Relaxed structures from a DFT study of As on In's site at the P core of the 30° Shockley partial in InP (F-43m)

They can include metastable forms and reference structures, such as a clean host or a free molecule. Learned potentials proposed many of the starting structures, and made any amorphous part.

The defect in the dipole's cell (AsIn287P288), relaxed in r2SCAN:
576
Lattice="22.3452 -20.4671 0.9988 21.172 20.4671 -0.9253 0 0 16.707" pbc="T T T"
P 13.015 9.812 -0.395
In 29.907 10.647 -0.356
In 27.551 7.216 -0.262
P 27.514 9.773 -0.266
In 15.444 10.645 -0.27
P 17.898 6.391 -0.221
P 25.144 6.37 -0.198
In 20.319 7.231 -0.191
P 20.291 9.788 -0.209
In 22.705 10.637 -0.21
P 15.472 13.204 -0.248
P 22.711 13.197 -0.174
In 17.896 14.05 -0.176
In 25.119 14.054 -0.219
In 17.969 3.838 -0.148
In 25.219 3.815 -0.135
P 17.971 16.606 -0.084
P 25.158 16.621 -0.136
In 20.395 17.473 -0.07
In 15.822 0.443 0.027
In 22.934 0.411 0.027
P 13.464 -0.471 0.13
In 20.695 -2.987 0.174
In 27.995 -2.98 0.238
In 13.514 -3.031 0.279
P 30.53 -7.225 0.399
P 11.163 -3.987 0.446
P 32.976 -3.737 0.369
In 11.154 -6.519 0.458
In 32.95 -6.316 0.487
P 8.728 -7.275 0.594
In 6.378 -2.968 0.641
In 35.419 -2.923 0.846
P 6.544 -0.346 0.845
In 4.133 0.496 0.934
P 42.987 -0.437 1.082
In 40.588 0.426 1.159
P 35.625 -0.391 1.275
P 4.435 3.027 1.266
In 6.869 3.892 1.422
In 35.931 3.888 1.514
P 6.93 6.435 1.467
P 35.972 6.441 1.551
In 9.373 7.234 1.647
P 9.967 -0.609 1.729
P 33.527 3.125 1.683
In 31.148 7.286 1.692
P 31.13 9.834 1.713
In 11.802 10.689 1.675
P 11.926 2.946 1.777
P 14.258 6.399 1.78
P 28.765 6.384 1.82
P 16.662 9.797 1.828
In 26.313 10.629 1.826
In 14.334 3.845 1.873
In 28.828 3.823 1.885
P 21.526 6.376 1.905
In 16.682 7.24 1.86
In 23.939 7.223 1.889
P 23.905 9.781 1.876
In 19.083 10.641 1.879
P 19.1 13.199 1.914
P 26.304 13.188 1.858
In 21.515 14.052 1.924
P 31.264 -0.453 1.976
P 19.182 2.976 1.96
P 26.428 2.967 1.957
In 21.597 3.82 1.971
P 21.579 16.611 2.013
In 23.99 17.481 1.977
P 24.171 -0.445 2.112
In 19.33 0.425 2.132
In 26.573 0.412 2.072
P 16.922 -0.424 2.176
In 12.254 0.436 2.168
P 19.544 -17.481 2.297
In 21.953 -16.622 2.251
P 22.014 -14.063 2.341
In 21.994 -6.395 2.346
P 21.923 -3.839 2.267
In 17.085 -2.979 2.293
In 24.339 -2.996 2.275
In 33.511 0.658 2.328
In 17.204 -13.192 2.396
In 24.43 -13.216 2.352
P 24.449 -10.656 2.382
P 17.202 -10.636 2.423
In 19.611 -9.794 2.379
In 26.868 -9.809 2.431
P 19.581 -7.237 2.359
P 26.857 -7.249 2.395
In 14.744 -6.4 2.438
P 14.686 -3.84 2.391
P 29.231 -3.837 2.36
In 31.652 -2.949 2.394
In 12.369 -9.803 2.548
In 29.278 -6.393 2.468
In 9.949 -3.103 2.489
P 31.733 -10.663 2.58
P 12.342 -7.246 2.577
P 34.167 -7.206 2.605
In 7.525 -6.42 2.684
P 7.538 -3.857 2.717
In 36.602 -6.389 2.828
P 36.662 -3.831 2.916
In 7.867 0.479 2.892
In 39.11 -3.002 3.01
P 3.041 -0.425 3.049
In 0.631 0.433 3.133
P 39.38 -0.453 3.226
In 36.988 0.379 3.343
P 8.155 2.967 3.464
P 37.106 2.964 3.567
In 34.776 7.274 3.655
In 10.614 3.754 3.796
In 32.384 3.982 3.798
P 10.596 6.333 3.755
P 32.349 6.51 3.781
P 13.012 9.801 3.782
In 29.923 10.658 3.809
In 13.013 7.23 3.85
In 27.557 7.233 3.909
P 27.523 9.79 3.905
In 15.438 10.647 3.906
P 15.459 13.209 3.929
P 15.54 2.976 3.994
P 30.038 2.965 3.959
In 17.965 3.822 4.04
In 25.218 3.819 4.037
P 17.894 6.379 3.959
P 25.152 6.376 3.975
In 20.314 7.225 3.989
P 20.289 9.783 3.968
In 22.703 10.634 3.969
P 22.715 13.194 4.003
In 17.885 14.049 4.005
In 25.123 14.052 3.963
P 25.186 16.614 4.041
In 30.123 0.385 4.104
P 22.814 2.967 4.067
P 17.949 16.606 4.104
In 20.371 17.47 4.11
P 27.73 -0.453 4.198
P 20.569 -0.439 4.207
In 15.665 0.429 4.245
In 22.967 0.415 4.19
P 23.146 -17.475 4.342
In 20.711 -2.991 4.348
In 18.327 -16.627 4.394
In 25.56 -16.607 4.36
In 20.802 -13.21 4.435
P 23.206 -7.246 4.443
In 18.373 -6.393 4.449
P 18.306 -3.838 4.376
P 25.561 -3.849 4.384
In 27.981 -2.995 4.423
P 13.226 -0.433 4.38
P 18.393 -14.063 4.473
P 25.636 -14.05 4.452
In 28.052 -13.185 4.545
P 20.814 -10.649 4.468
P 28.092 -10.629 4.542
In 16 -9.797 4.521
In 23.23 -9.805 4.468
P 15.969 -7.243 4.51
In 25.627 -6.405 4.473
P 32.991 -3.722 4.543
In 13.473 -2.986 4.471
P 13.598 -10.647 4.604
In 30.521 -9.782 4.648
P 30.534 -7.212 4.578
In 11.113 -6.367 4.657
In 32.955 -6.304 4.664
P 11.059 -3.776 4.679
P 8.727 -7.253 4.76
In 6.427 -3.003 4.868
In 35.459 -2.963 5.016
P 6.727 -0.443 4.998
In 4.291 0.437 5.133
In 33.598 0.654 5.127
P 42.907 -0.438 5.262
In 40.511 0.43 5.356
P 4.453 2.988 5.433
P 35.847 -0.466 5.477
In 6.885 3.836 5.537
P 6.937 6.395 5.622
In 35.958 3.9 5.673
P 35.978 6.451 5.735
In 9.369 7.22 5.812
In 11.798 10.684 5.849
P 33.571 3.106 5.857
In 31.142 7.285 5.886
P 31.131 9.827 5.883
P 11.852 2.893 5.958
In 28.815 3.824 6.025
P 14.235 6.367 5.959
P 28.758 6.384 5.99
In 16.662 7.222 6.034
P 16.65 9.781 6.001
In 26.31 10.614 6.004
P 26.296 13.167 6.04
P 19.194 2.974 6.139
P 26.417 2.965 6.129
In 14.282 3.803 6.053
In 21.606 3.819 6.149
P 21.528 6.373 6.081
In 23.94 7.217 6.064
P 23.902 9.772 6.052
In 19.072 10.628 6.054
P 19.092 13.186 6.086
In 21.507 14.043 6.097
In 23.977 17.474 6.141
P 31.472 -0.379 6.18
P 21.568 16.601 6.179
P 24.141 -0.45 6.304
P 16.965 -0.436 6.29
In 19.361 0.424 6.275
In 26.533 0.411 6.272
In 21.932 -16.617 6.435
P 19.522 -17.478 6.475
P 22.006 -14.059 6.52
In 24.42 -13.202 6.54
P 19.575 -7.236 6.546
In 21.99 -6.398 6.529
P 14.705 -3.856 6.531
P 21.916 -3.842 6.453
P 29.258 -3.812 6.535
In 17.097 -2.989 6.457
In 24.332 -3.001 6.458
In 17.21 -13.186 6.575
P 17.2 -10.63 6.61
P 24.448 -10.643 6.563
In 19.611 -9.793 6.562
In 26.869 -9.793 6.624
P 26.865 -7.233 6.577
In 14.755 -6.412 6.6
In 29.29 -6.373 6.647
In 31.682 -2.903 6.571
In 12.101 0.402 6.572
In 12.376 -9.83 6.691
P 12.359 -7.281 6.683
P 31.731 -10.675 6.751
P 34.162 -7.211 6.781
In 7.525 -6.465 6.876
P 7.527 -3.92 6.945
In 9.921 -3.11 6.902
In 36.596 -6.395 7.017
P 36.647 -3.838 7.123
In 39.085 -2.987 7.197
P 2.996 -0.431 7.171
In 7.689 0.455 7.212
In 0.606 0.435 7.268
P 39.322 -0.436 7.447
In 36.928 0.458 7.597
P 8.098 2.963 7.633
P 9.931 -0.639 7.718
P 37.106 3.014 7.758
In 34.761 7.284 7.837
In 32.368 3.9 7.948
P 10.578 6.328 7.928
In 10.563 3.75 7.97
P 32.354 6.455 7.952
In 12.998 7.223 8.023
P 13.005 9.794 7.956
In 29.913 10.61 7.985
P 30.001 2.999 8.125
P 17.895 6.387 8.133
In 27.549 7.205 8.089
P 20.282 9.779 8.145
P 27.512 9.76 8.082
In 15.434 10.634 8.082
In 22.695 10.622 8.144
P 15.463 13.195 8.104
In 25.1 14.023 8.138
In 30.176 0.451 8.209
P 15.555 2.977 8.161
P 22.811 2.961 8.249
In 17.969 3.836 8.208
In 25.218 3.81 8.218
P 25.142 6.364 8.154
In 20.314 7.224 8.163
P 22.693 13.177 8.18
In 17.886 14.043 8.176
P 25.123 16.576 8.216
P 27.781 -0.436 8.345
P 17.956 16.6 8.267
In 20.376 17.469 8.281
P 20.528 -0.436 8.401
In 15.852 0.443 8.396
In 22.935 0.408 8.382
P 23.144 -17.477 8.51
In 25.568 -16.621 8.525
In 20.695 -2.988 8.53
P 13.515 -0.479 8.503
In 18.339 -16.617 8.584
P 25.638 -14.063 8.62
In 20.806 -13.208 8.619
P 20.819 -10.648 8.646
P 23.214 -7.245 8.622
In 18.357 -6.39 8.632
P 18.284 -3.832 8.566
P 25.573 -3.842 8.561
In 13.54 -3.035 8.643
In 27.993 -2.98 8.593
P 18.397 -14.056 8.654
In 28.066 -13.227 8.712
P 28.095 -10.66 8.716
In 15.981 -9.791 8.704
In 23.235 -9.804 8.652
P 15.946 -7.232 8.701
In 25.633 -6.399 8.654
P 32.977 -3.737 8.724
P 13.57 -10.624 8.796
In 30.518 -9.797 8.822
P 30.529 -7.225 8.755
In 11.175 -6.576 8.823
In 32.949 -6.316 8.842
P 11.224 -4.06 8.831
P 8.746 -7.323 8.926
In 6.341 -3.026 9.036
In 35.419 -2.922 9.2
P 6.383 -0.467 9.155
In 4.057 0.443 9.339
P 42.961 -0.441 9.444
In 40.57 0.426 9.515
P 35.628 -0.39 9.628
P 4.418 2.979 9.618
In 6.871 3.8 9.732
P 6.93 6.364 9.813
In 35.931 3.888 9.87
P 35.97 6.441 9.909
P 9.955 -0.646 9.96
P 33.525 3.126 10.039
In 9.359 7.206 9.992
In 31.148 7.28 10.049
In 11.794 10.676 10.027
P 11.886 2.922 10.096
P 14.242 6.384 10.129
P 31.129 9.826 10.071
In 14.295 3.828 10.213
In 28.828 3.821 10.239
P 28.763 6.381 10.174
In 16.667 7.228 10.211
In 23.934 7.21 10.243
P 16.649 9.785 10.18
P 23.897 9.764 10.228
In 19.07 10.629 10.232
In 26.306 10.604 10.177
P 26.297 13.154 10.207
P 31.265 -0.454 10.33
P 19.18 2.972 10.316
P 26.427 2.965 10.311
In 21.594 3.815 10.326
P 21.521 6.368 10.258
P 19.083 13.186 10.267
In 21.497 14.036 10.276
In 23.954 17.455 10.323
In 26.573 0.411 10.427
P 21.546 16.592 10.362
P 16.932 -0.425 10.549
P 24.171 -0.445 10.468
In 12.215 0.405 10.497
In 19.337 0.423 10.495
In 21.95 -16.623 10.617
P 21.923 -3.84 10.623
In 24.338 -2.996 10.631
P 19.54 -17.482 10.654
P 22.013 -14.064 10.699
In 24.433 -13.225 10.722
P 24.45 -10.663 10.743
In 19.609 -9.795 10.735
P 19.579 -7.238 10.715
In 21.992 -6.395 10.701
P 29.23 -3.84 10.715
In 17.087 -2.979 10.658
In 31.651 -2.951 10.748
In 33.513 0.659 10.682
In 17.202 -13.192 10.752
P 17.199 -10.636 10.78
In 26.872 -9.822 10.801
P 26.857 -7.259 10.754
In 14.739 -6.396 10.802
In 29.277 -6.397 10.824
P 14.689 -3.837 10.769
In 9.952 -3.108 10.808
P 31.727 -10.686 10.93
In 12.368 -9.81 10.917
P 12.342 -7.256 10.962
P 34.162 -7.217 10.958
In 7.536 -6.502 11.017
P 7.572 -3.973 11.027
In 7.767 0.329 11.147
In 36.597 -6.396 11.182
P 36.658 -3.837 11.271
In 39.106 -3.006 11.366
P 2.97 -0.458 11.443
In 0.594 0.428 11.505
P 39.378 -0.457 11.588
In 36.986 0.376 11.701
P 8.132 2.845 11.792
P 37.105 2.961 11.922
In 34.774 7.274 12.015
In 10.563 3.718 12.113
P 10.582 6.304 12.1
P 32.346 6.513 12.142
P 13.004 9.787 12.134
In 32.383 3.984 12.155
In 12.997 7.214 12.199
In 29.925 10.65 12.172
P 15.518 2.974 12.338
P 30.038 2.966 12.315
P 17.883 6.37 12.311
P 25.151 6.374 12.33
In 20.304 7.212 12.341
In 27.557 7.23 12.264
P 20.275 9.767 12.321
P 27.523 9.785 12.261
In 15.43 10.639 12.259
In 22.689 10.609 12.32
P 15.454 13.201 12.283
In 25.097 14 12.309
P 22.813 2.966 12.422
In 17.949 3.815 12.389
In 25.217 3.817 12.391
P 22.69 13.163 12.353
In 17.88 14.043 12.36
P 25.125 16.545 12.379
In 22.969 0.415 12.547
In 30.123 0.386 12.458
P 17.944 16.6 12.461
In 20.366 17.463 12.467
P 27.731 -0.453 12.553
P 20.573 -0.44 12.569
In 15.636 0.429 12.597
P 23.152 -17.482 12.701
In 25.587 -16.646 12.731
P 25.561 -3.85 12.738
P 18.308 -3.839 12.737
In 20.712 -2.992 12.706
P 13.184 -0.415 12.737
In 18.325 -16.629 12.751
P 18.392 -14.065 12.828
P 25.645 -14.083 12.814
In 20.801 -13.212 12.791
P 20.813 -10.651 12.822
In 23.229 -9.805 12.822
P 23.207 -7.247 12.797
In 18.372 -6.394 12.806
In 25.627 -6.406 12.827
In 13.444 -2.969 12.832
In 27.981 -2.995 12.777
In 28.075 -13.251 12.906
P 28.1 -10.679 12.899
In 15.998 -9.796 12.879
P 15.968 -7.243 12.87
P 30.532 -7.226 12.93
P 32.989 -3.729 12.897
P 13.597 -10.648 12.971
In 30.518 -9.8 12.999
In 11.092 -6.33 13.02
In 32.951 -6.312 13.017
P 11.018 -3.726 13.048
P 8.725 -7.265 13.127
In 6.344 -3.088 13.071
P 6.759 -0.641 13.257
In 35.457 -2.967 13.371
In 4.406 0.342 13.443
In 33.598 0.652 13.481
P 42.897 -0.446 13.641
In 40.507 0.427 13.723
P 35.846 -0.469 13.834
P 4.492 2.915 13.794
In 6.936 3.726 13.918
In 35.957 3.897 14.028
P 6.959 6.313 13.993
P 35.979 6.447 14.09
P 33.57 3.104 14.212
In 9.369 7.204 14.161
In 31.141 7.295 14.248
In 11.796 10.678 14.201
P 11.823 2.94 14.314
P 14.232 6.372 14.311
P 28.758 6.388 14.348
P 31.127 9.839 14.254
In 14.274 3.81 14.401
In 28.816 3.828 14.381
P 21.526 6.372 14.434
In 16.662 7.222 14.386
In 23.939 7.215 14.418
P 16.651 9.782 14.354
P 23.901 9.77 14.406
In 19.073 10.628 14.408
In 26.309 10.612 14.359
P 19.095 13.186 14.441
P 26.293 13.165 14.394
In 21.51 14.042 14.449
P 31.472 -0.381 14.533
P 19.187 2.974 14.488
P 26.418 2.967 14.484
In 21.601 3.817 14.501
P 21.578 16.601 14.534
In 23.989 17.473 14.489
P 16.949 -0.435 14.638
In 19.349 0.423 14.628
In 26.536 0.413 14.627
P 24.144 -0.449 14.659
P 19.525 -17.48 14.829
In 21.938 -16.623 14.788
P 21.92 -3.842 14.808
In 17.087 -2.988 14.81
In 24.334 -2.998 14.811
P 22.008 -14.063 14.874
In 17.21 -13.188 14.928
In 24.423 -13.208 14.886
P 24.45 -10.649 14.913
In 19.611 -9.794 14.915
P 19.578 -7.237 14.899
P 26.867 -7.243 14.925
In 21.991 -6.397 14.881
P 14.691 -3.848 14.883
P 29.258 -3.816 14.887
In 31.681 -2.905 14.924
In 12.061 0.469 14.925
P 17.202 -10.633 14.963
In 12.368 -9.811 15.049
In 26.873 -9.805 14.966
P 12.346 -7.257 15.04
In 14.748 -6.405 14.954
In 29.29 -6.378 14.997
P 31.731 -10.688 15.104
P 34.16 -7.215 15.134
In 7.517 -6.451 15.231
P 7.457 -3.904 15.236
In 9.81 -3.017 15.247
In 36.595 -6.398 15.371
P 36.648 -3.841 15.478
P 3.056 -0.433 15.508
In 39.088 -2.99 15.555
In 0.653 0.429 15.616
As 7.728 0.587 15.717
P 39.32 -0.439 15.811
In 36.927 0.456 15.954
P 8.17 2.975 16.134
P 37.107 3.011 16.111
P 9.802 -0.501 16.215
In 34.762 7.286 16.188
In 32.368 3.901 16.302
P 10.597 6.367 16.291
P 32.355 6.455 16.307
In 10.62 3.802 16.384
In 13.018 7.245 16.381
P 15.552 2.982 16.509
P 30.001 2.999 16.479
In 30.177 0.451 16.562
P 22.811 2.964 16.601
P 27.782 -0.436 16.698
In 25.59 -16.627 16.85
P 20.526 -0.434 16.75
P 23.164 -17.48 16.859
In 18.339 -16.619 16.935
P 18.285 -3.832 16.912
P 25.575 -3.841 16.912
P 18.398 -14.057 17.006
P 25.644 -14.067 16.964
In 20.806 -13.208 16.969
In 28.071 -13.229 17.043
P 20.821 -10.648 16.998
In 23.235 -9.802 16.999
P 15.949 -7.233 17.047
P 23.215 -7.244 16.973
In 18.359 -6.39 16.983
In 25.634 -6.398 17
P 28.097 -10.662 17.061
P 13.572 -10.622 17.142
In 15.984 -9.792 17.054
In 30.52 -9.797 17.171
